- Zn6SeTe5 (space group P3m1, No. 156): LDA theoretical Eg 0.6 eV
- W2S3Se, two-dimensional crystal, +2% in-plane biaxial strain: HSE06 theoretical Eg 1.9 eV
- WIn6O12 (space group R-3, No. 148), (0001) biaxial strain, ε = +0.75%: LDA theoretical Eg 2.0 eV
- Nb3TaN4 (space group R-3m, No. 166), under an applied pressure of 4 GPa: revTPSS theoretical Eg 0.0 eV